DFT results

compound  case  method  remark  change in the vacuum level from the unmodified surface, with potentials aligned deep in the slab [eV]
rearranged F-containing amorphous Al2O3 after replacement of 5.4 O/nm² with 2 F each  surface unit cell of 1.11 nm²  rev-vdW-DF2//r²SCAN+rVV10  a rebuilt layer, which a real surface needn't reach; one patch of a glass that a learned potential made  -0.60
β-Si3N4(10-10) with 4.5 NH2 and 4.5 NH per nm², after replacing 4.5 NH2 per nm² by Cl  surface unit cell of 1.32 nm²  HSE06//r²SCAN+rVV10  -  1.64
hydroxylated tetragonal SrTiO3(001) surface with SrO termination in reconstructed form, carrying OH that bridge two Sr and lattice OH, after 0.8 HF per nm² have adsorbed  surface unit cell of 1.21 nm²  r²SCAN+rVV10  a rebuilt layer, which a real surface needn't reach  0.08
AlN(10-10) with OH singly capping each uppermost Al and H singly capping each uppermost N, 4.3 OH per nm² of which are substituted by Br  surface unit cell of 0.93 nm²  HSE06//r²SCAN+rVV10  the starting surface has a lower form  1.03